First-principles data

Calculations on a Pd_As center in monoclinic As2Se3 [P2_1/c, #14] (4e site, 3-fold Se coordination, ⟨d⟩ = 2.42 Å) with DD-RSH-CAM yield a luminescence band width at 300 K for capture of an electron by the defect with charge 0 of 0.31 eV.
Calculations on a Ga atom (neighbours O at 1.83, 1.83, 1.85 and 1.86 Å; nearest metal Ga at 3.01 Å; 4.53 Å from the defect) at an O vacancy holding one H (charge 0; as H on metal; the missing O was bonded to 3 Ga; nearest metals Ga at 1.6 Å, Ga at 1.7 Å, Ga at 2.3 Å, Ga at 3.3 Å and Ga at 3.4 Å) in amorphous Ga-Zn mixed oxide with a molar Ga-to-Zn ratio of 5:1 with LAK on r2SCAN geometries (remark: a learned potential made the glass; this form is never the stable one in HSE06) yield a l = 0 component of the spin population in the atom's PAW augmentation sphere of 0.002 electrons, an atomic p spin population (PAW sphere) of 0.002 electrons and a local d spin magnetization in the PAW sphere of 0.000 electrons.
With HSE06 on r2SCAN geometries, we obtain for a Ga atom (bonded to 5 O at 1.82 to 1.96 Å) in amorphous In-Ga oxide (In:Ga = 1:5) (defect-free, quenched sample 5) (remark: such values missed their lab check; a learned potential made the glass) a ⁷¹Ga QCC (C_Q) of 17.7 MHz.
Calculations on the reaction O-H* + CoCl2(tmeda) → O-CoCl(tmeda)* + HCl (first ligand exchange; tmeda = tetramethylethylenediamine) on alpha-cristobalite SiO2 (101) surface, single silanol coverage 4.9 /nm² (surface supercell of 1.63 nm²) with r2SCAN+rVV10 (remark: the saddle may be that of another motion) yield a net charge of the reacting Co atom from Bader analysis of the transition state of 1.26 e and a net charge of the reacting Cl atom from Bader analysis of the transition state of -0.53 e.
With HISS, we obtain for a Ga vacancy near the interface of Al2O3 on As-terminated In0.5Ga0.5As(001) (2.4 Å into the In0.5Ga0.5As from interface 1, the upper As-terminated (001) face of In0.5Ga0.5As against Al2O3, at a site bonded to 4 As) (remark: one site in one model; one charge is only metastable; includes a wider rearrangement of the stack; not converged with the cell's size; a lower state of another sort isn't counted; the same calculation in HSE06 missed its lab check) an energy of the 0/-1 transition level relative to the valence-band edge of In0.5Ga0.5As of -0.45 eV.
Calculations on the oxidative addition PtCl2(CO)2(g) + PH3(g) → PtH(PH2)Cl2(CO)2(g) with transition-state theory with Eckart tunneling on ωB97M-V//ωB97X-D3(BJ) (remark: this method missed its lab check on rates; may be far slower at low pressure) yield a log10 of the high-pressure-limit rate constant (cm³ molecule⁻¹ s⁻¹) at 100 °C of -32.7, a log10 of the high-pressure-limit rate constant (cm³ molecule⁻¹ s⁻¹) at 200 °C of -28.6, a log10 of the high-pressure-limit rate constant (cm³ molecule⁻¹ s⁻¹) at 300 °C of -25.9 and a log10 of the high-pressure-limit rate constant (cm³ molecule⁻¹ s⁻¹) at 400 °C of -24.0.
Calculations on the H_i–O_i center in bixbyite In2O3 (total magnetization (μB): 1 for q = +2, 0 for q = +1, metastable minimum for q = +2) with HISS (remark: the pair isn't bound at some charges; such barriers missed their lab check, and real ones can be far lower) yield a height of the crossing point above the initial-state minimum in the configuration coordinate diagram, electron capture at q = +2 of 0.27 eV.
With spin-polarized r2SCAN+rVV10 on geometries relaxed without spin, we obtain for a shorted capacitor of wurtzite Al0.67Sc0.33N (0001) between Pd(001) electrodes (8 cation planes thick, ordered alloy with zigzag chains of the rarer cation, fcc Pd strained to fit the film, abrupt single-domain model) (remark: the same calculation in HSE06 missed its lab check; the electrode is strained by up to 6.7%; an electrode reconstructed) a Φ_n (P pointing away from the interface) of 2.03 eV, a φ_Bn at the interface where P points from the film into the electrode of 1.47 eV, a Schottky barrier for holes Φ_Bp (P away from the contact) of 1.10 eV and a hole SBH at the interface on the head side of the polarization vector of 1.67 eV.
Calculations on orthorhombic ZrO2 (space group Pbca, antipolar) (epitaxially strained to the (011) plane of the polar phase at -2% biaxial strain, in its own lowest-energy orientation) with HSE06 on r2SCAN+rVV10 geometries (remark: not checked against measurements) yield a computed bandgap of 5.51 eV.
With r²SCAN, we obtain for an O atom (bonded to 3 In; to 4 In without the defect; 3.84 Å from the defect) at an O vacancy (charge +2; the missing O was bonded to 2 In and 1 Ga; nearest metals Ga at 1.3 Å, In at 2.4 Å, In at 2.5 Å, Zn at 2.9 Å and In at 3.3 Å) in a-In–Ga–Zn–O with cation ratio In:Ga:Zn = 10:1:1 (remark: such values missed their lab check; a learned potential made the glass; includes a lasting rearrangement of the glass) an electric quadrupole coupling constant C_Q of the O-17 nucleus of 3.24 MHz and an EFG asymmetry parameter η of 0.68.
With HSE06 at r2SCAN's lattice, we obtain for the P_Si–H_i center in zircon-type ZrSiO4 (charge state 0, Cs symmetry) a P–H bond length at the defect of 1.389 Å.
With r2SCAN+rVV10, we obtain for the reaction Si-C + CH3OH → Si-OCH3 + H-C of one molecule with one Si-C bond in organosilicate glass (SiCOH) with CH2 as a quarter of its bridges (modelled as Si32C16O48H32) (lowest found in a search over such bonds) (remark: this method missed its lab check on reaction energies; the glass is a bond-switching model) a net reaction energy E_rxn (reference: molecule in vacuum and empty glass matrix, negative values favorable) of -1.32 eV.
Calculations on P on O's site in monoclinic HfO2 [P21/c] (on the 4e site with 3 Hf + 1 O neighbours at a mean 2.19 Å, in the growth that favours it most, with chemical potentials relative to the elements of -0.16 eV for P and -4.35 eV for O) with r2SCAN with HSE06 band edges (remark: not checked against measurements) yield a ΔE_f(q = -3) with the Fermi energy at the VBM of 18.94 eV.
Calculations on Co(CO)2(NO)* → Co(CO)(NO)* + CO* on Co(0001) with r2SCAN+rVV10//rev-vdW-DF2 (remark: this method puts whole depositions too far uphill; a ligand is bound by another atom than usual) yield a reaction energy for separately adsorbed reactants and products of 0.09 eV.
With r2SCAN on HSE06 geometries, we obtain for Ca on Ga's site next to Ti on Ga's site in β-Ga2O3 [C2/m] (charge +1, spin 1/2, on the Ga site with 6 O at a mean 2.00 Å and the Ga site with 6 O at a mean 2.00 Å, about C1 symmetry, nucleus: Ga with 6 O at 1.93 to 2.07 Å, 2.07 Å from the atom with the most spin) a nuclear quadrupole coupling constant (NQCC) of gallium-69 of 12.8 MHz and a Voronoi atomic spin population ρ of -0.006 electrons.
With ωB97M-V/SMD//B3LYP-D4, we obtain for the Ge-Ge bond oxidation by aqueous H2SO5 in wet etching of germanium (modeled as a GeH(OH)2-GeH3 cluster) (multi-step oxidation pathway, 3 extra explicit waters, 1 mol L⁻¹ pre-associated etchant) (remark: this method missed its lab check; probably too high, as this functional overestimates saddles with a long O-O bond) a Gibbs energy of the third transition state relative to the separated reactants (2 Ge-O bonds form, Ge-Ge breaks and O-O breaks, 25 °C) of 98.9 kJ/mol.
Calculations on gaseous OCH2CF3 (name: 2,2,2-trifluoroethoxyl radical) with binary-encounter-Bethe (BEB) theory on G0W0 levels//ωB97X-D3(BJ) (remark: this method missed its lab check) yield a peak total electron-impact ionisation cross-section of 8.74 Å².
With r²SCAN, we obtain for molybdenum at a Σ5 (001) twist grain boundary in face-centered cubic rhodium (taking the place of rhodium atoms, 2.77 solute atoms per square nanometre) (remark: the solute changed the boundary's structure) a min. Mo-Rh interatomic distance, d_min of 2.60 Å, a Bader charge of the Mo solute of 1.10 e and a grain boundary expansion relative to the clean boundary, measured along the boundary normal of 0.01 Å.
With HSE06 on r2SCAN+rVV10 geometries, we obtain for antipolar orthorhombic (Pbca) HfO2 with La on 6.25% of the cation sites and compensating vacancies on 1.56% of the O sites, the dopants filling adjacent cation planes in turn normal to the polar phase's b axis (Hf30La2O63 cell at its equilibrium lattice parameters) (remark: not checked against measurements) an offset of the highest occupied level from that of the polar Pca2_1 phase, aligned at the anions of -0.03 eV and a CBM relative to the polar Pca21 phase's CBM, anion-aligned of 0.65 eV.
With HSE06, we obtain for an O_i center in ZrHfO4 [Pc, #7] (total magnetization (μB): 0 for q = +2, 1 for q = +1, metastable minimum for q = +1) (remark: one charge is never the lowest (negative U); the host also self-traps holes; such energies were too low in their lab check) a vertical absorption energy for exciting a valence band electron to the defect at charge +2 of 5.23 eV.
With binary-encounter-Bethe (BEB) theory on G0W0 levels//ωB97X-D3(BJ), we obtain for gaseous TiMeF2 (name: difluoro(methyl)titanium) (remark: not checked against measurements) a total ionisation cross section σ_ion for 70 eV electrons of 8.90 Å², a total ionisation cross section σ_ion for 100 eV electrons of 9.11 Å², a total ionisation cross section σ_ion for 200 eV electrons of 7.85 Å², a total ionisation cross section σ_ion for 500 eV electrons of 4.95 Å² and a total ionisation cross section σ_ion for 1000 eV electrons of 3.10 Å².
Calculations on the gas-phase dissociation Zr(tBu)(OMe)3 → Zr(tBu)(OMe)2 + OCH3 with r2SCAN-D4//ωB97X-D3(BJ) (remark: not checked against measurements) yield a bond strength (BDE, 0 K) of 4.79 eV.
Calculations on the gas-phase dissociation Cu(OH)(iPr-amd)⁺ → Cu(OH)⁺ + iPr-amd (iPr-amd: N,N'-diisopropylacetamidinato) with ωB97M-V//ωB97X-D3(BJ) (remark: not checked against measurements) yield a fragmentation energy at 0 K of 4.68 eV.
Calculations on the Zr_Al–Zr_Al center in AlN (charge -2, atom: Zr with 5 N at 2.10 to 2.64 Å, part of the defect) with PBEsol ΔSCF on r2SCAN geometries (remark: such values missed their lab check, which had only other elements; less sure, as charge may have moved towards the hole) yield a Zr 3d XPS chemical shift vs. Zr on the Al site (q = +1) of -4.44 eV.